Simulation summary

harmonic transition-state theory on r²SCAN+rVV10//rev-vdW-DF2 gives the surface step HCOOH* → HCO* + OH* on Rh (111) precovered by 1.3 (Cp) per nm² (1.57 nm² surface supercell) (remark: the same calculation in rev-vdW-DF2 missed its lab check on clean surfaces' barriers; the slab's lower magnetic state isn't used) a log10 of the forward rate constant in s⁻¹ at 200 °C of 10.0, a log10 of the forward rate constant in s⁻¹ at 300 °C of 10.3, a log10 of the forward rate constant in s⁻¹ at 400 °C of 10.5 and a base-10 logarithm of the per-site reverse rate constant in s⁻¹ at 300 °C and unit coverages of 7.8.
harmonic transition-state theory on rev-vdW-DF2 predicts that CH3CH(CH3)OH* → CH3CH(CH3)O* + H* on Ru(0001) at a DMPD precoverage of 1.3 nm⁻² (1.59 nm² cell, dmpd: 2,4-dimethylpentadienyl) (remark: this method missed its lab check on clean surfaces' barriers; may be too fast, as any rise to the separated fragments isn't counted) has a log10 of the forward rate constant in s⁻¹ at 200 °C of 8.8, a log10 of the forward rate constant in s⁻¹ at 300 °C of 9.5 and a log10 of the forward rate constant in s⁻¹ at 400 °C of 10.0.
harmonic transition-state theory on rev-vdW-DF2 gives the reaction Al(CH3CH(CH2)CH3)2(Me-amd)* → Al(CH3CH(CH2)CH3)2* + Me-amd* on Al/Cu-terminated θ-CuAl2(101) (Me-amd: N,N'-dimethylacetamidinate) (remark: this method missed its lab check on barriers) a log10 of the forward rate constant in s⁻¹ at 200 °C of 10.9, a log10 of the forward rate constant in s⁻¹ at 300 °C of 11.4, a log10 of the forward rate constant in s⁻¹ at 400 °C of 11.7, a base-10 logarithm of the per-site reverse rate constant in s⁻¹ at 300 °C and unit coverages of 10.6 and a log10 of the fraction of gas-phase collisions with the surface that lead to reaction at 300 °C of 0.0.
harmonic transition-state theory on rev-vdW-DF2 gives the reaction Si2H6* + Cl* → SiH3SiH2* + HCl* on Si-terminated NbSi2(10-12) precovered with 9.1 Cl per nm² (1.53 nm² surface supercell) (remark: this method missed its lab check on clean surfaces' barriers; the surface itself rearranges; the layer rearranges into a lower form than its reference; an adsorbed state may be short-lived; it may split as it lands; the layer rearranges into a higher form than its reference, and a lower one may exist; the layer has a lower arrangement that the search missed; the barrier may be too high, as the path starts above the reactants' lowest state; the search may have missed a lower arrangement of the layer; may include a further rebuilding of the surface) a log10 of the site-normalized forward rate constant in s⁻¹ at unit coverages, 200 °C of -12.1, a log10 of the site-normalized forward rate constant in s⁻¹ at unit coverages, 300 °C of -7.9 and a log10 of the site-normalized forward rate constant in s⁻¹ at unit coverages, 400 °C of -5.0.
harmonic transition-state theory on RPBE//rev-vdW-DF2 gives the reaction HfCpN* → Hf(Cp)* + N* on Hf/N-terminated HfN(100) a log10 of the forward rate constant in s⁻¹ at 200 °C of -13.8, a log10 of the forward rate constant in s⁻¹ at 300 °C of -9.2, a log10 of the forward rate constant in s⁻¹ at 400 °C of -5.9 and a base-10 logarithm of the per-site reverse rate constant in s⁻¹ at 300 °C and unit coverages of 9.6.
harmonic transition-state theory on optB88-vdW//rev-vdW-DF2 predicts that the reaction IrCl(CO)3* → IrCl(CO)2* + CO* on Ir(111) precovered with 3.9 C2H5 per nm² (1.03 nm² cell) (remark: the same calculation in rev-vdW-DF2 missed its lab check on clean surfaces' barriers; the layer rearranges into a higher form than its reference, and a lower one may exist; an adsorbed state may be short-lived; it may split as it lands; may be too fast, as any rise to the separated fragments isn't counted) has a log10 of the forward rate constant in s⁻¹ at 200 °C of 8.8, a log10 of the forward rate constant in s⁻¹ at 300 °C of 9.5 and a log10 of the forward rate constant in s⁻¹ at 400 °C of 9.9.
harmonic transition-state theory on r²SCAN+rVV10//rev-vdW-DF2 gives SiH4* → SiH3* + H* on tetragonal MoSi2(112), Si-terminated, 9.7 CO nm⁻² precoverage (1.24 nm² surface supercell) (remark: the same calculation in rev-vdW-DF2 missed its lab check on clean surfaces' barriers; the surface itself rearranges; an adsorbed state may be short-lived; the layer has a lower arrangement that the search missed; may include a further rebuilding of the surface) a log10 of the forward rate constant in s⁻¹ at 200 °C of -22.7, a log10 of the forward rate constant in s⁻¹ at 300 °C of -16.7 and a log10 of the forward rate constant in s⁻¹ at 400 °C of -12.5.
harmonic transition-state theory on RPBE//rev-vdW-DF2 predicts that SiCl3CH3(a) → CH3(a) + SiCl3(a), CoSi2(110), Co/Si termination (remark: a lower path, on which other bonds change too, may exist; the reactant is unbound in this method, so this means little) has a log10 of the forward rate constant in s⁻¹ at 200 °C of -10.1, a log10 of the forward rate constant in s⁻¹ at 300 °C of -6.3 and a log10 of the forward rate constant in s⁻¹ at 400 °C of -3.6.
harmonic transition-state theory on RPBE//rev-vdW-DF2 gives the step Si2Cl6* → SiCl2SiCl3* + Cl* on Cp-precovered NiSi(111) (Ni/Si termination, 1.9 Cp nm⁻²) (1.54 nm² surface supercell) (remark: may be too fast, as any rise to the separated fragments isn't counted; the reactant is unbound in this method, so this means little) a log10 of the forward rate constant in s⁻¹ at 200 °C of 1.2, a log10 of the forward rate constant in s⁻¹ at 300 °C of 3.1 and a log10 of the forward rate constant in s⁻¹ at 400 °C of 4.5.
harmonic transition-state theory on RPBE//rev-vdW-DF2 gives the reaction TaI* → Ta* + I* on Al-terminated Al3Ta(110) precovered with 17.2 Al per nm² (1.4 nm² cell) (remark: the surface itself rearranges; an adsorbed state may be short-lived; the barrier may be far too high, as the path may not begin at the reactant's lowest pose; only an estimate, as no saddle converged) a log10 of the forward rate constant in s⁻¹ at 200 °C of 3.3, a log10 of the forward rate constant in s⁻¹ at 300 °C of 5.0 and a log10 of the forward rate constant in s⁻¹ at 400 °C of 6.3.
harmonic transition-state theory on RPBE//rev-vdW-DF2 gives the CH3OH* → CH3O* + H* step on the (001) face of Al/Cu-terminated η2-CuAl, indexed with b < c < a a log10 of the forward rate constant in s⁻¹ at 200 °C of 8.8, a log10 of the forward rate constant in s⁻¹ at 300 °C of 9.4, a log10 of the forward rate constant in s⁻¹ at 400 °C of 9.9, a base-10 logarithm of the per-site reverse rate constant in s⁻¹ at 300 °C and unit coverages of 2.4 and a log10 of the fraction of gas-phase collisions with the surface that lead to reaction at 300 °C of -3.2.
harmonic transition-state theory on optB88-vdW//rev-vdW-DF2 gives bond scission in SiClF3* yielding SiF3* + Cl* on Si-terminated HfSi(210) (axes chosen so that b < c < a) (remark: the same calculation in rev-vdW-DF2 missed its lab check on barriers) a log10 of the forward rate constant in s⁻¹ at 200 °C of 10.2, a log10 of the forward rate constant in s⁻¹ at 300 °C of 10.5, a log10 of the forward rate constant in s⁻¹ at 400 °C of 10.8, a base-10 logarithm of the per-site reverse rate constant in s⁻¹ at 300 °C and unit coverages of -2.3 and a log10 of the fraction of gas-phase collisions with the surface that lead to reaction at 300 °C of -1.2.